First-principles data

AlMe2Cl adsorbed on GaAs(110), with one OH on each top Ga and one H on each top As, coverage 0.74 per nm², reacted: AlC2H8OCl (with H2O from the surface, on Ga); r²SCAN+rVV10 (remark: not checked against measurements; counts from the monomer, though the vapour can be largely dimers; the surface is metastable, as it has a lower form; other products may be lower); reactive adsorption energy relative to the gas-phase molecule (negative = exothermic) -2.12 eV
the gas-phase dissociative ionization e⁻ + IrClBr → IrCl + Br⁺ + 2 e⁻; B2GP-PLYP-D3(BJ)//ωB97X-D3(BJ) (remark: not checked against measurements; includes a large, rough spin-orbit shift); thermochemical reaction threshold ΔE(0 K) 15.09 eV
sinoite (disilicon dinitride oxide), C on the N site paired with a N monovacancy, charge +3, spin 1/2, about C1 symmetry, nucleus: N with 3 Si at 1.64 to 1.76 Å, 2.88 Å from the atom with the most spin; PBEsol on HSE06 geometries; isotropic hyperfine parameter A_iso of ¹⁴N 5.81 MHz; ¹⁴N anisotropic hyperfine constant b (A∥ = a + 2b) 2.28 MHz; ¹⁴N nuclear quadrupole coupling constant -1.91 MHz; net spin within the atom's Voronoi cell 0.042 electrons
amorphous InGaZnO4 surface with OH at an areal density of 6.9 nm⁻², surface Zn atom (bonded to 5 O; 1.3 Å below the adsorbate-free surface's top heavy atom) beside the adsorbed product of the step O-H* + O-GaMe2* → (O)2GaMe* + CH4 (earlier: GaMe3 binds at O-H and loses Me as CH4), adsorbed at an areal density of 0.86/nm²; r²SCAN ΔSCF on r²SCAN+rVV10 geometries (remark: its lab check passed, but had no case like this; one small patch, and a learned potential made the glass; the surface is metastable, as it has a lower form; its calibration, in a metal, may not carry over; the product may have lower forms); EB(Zn 2p3/2) (adsorbate-free surface E_vac = 0, calibrated to one experimental line) 1026.05 eV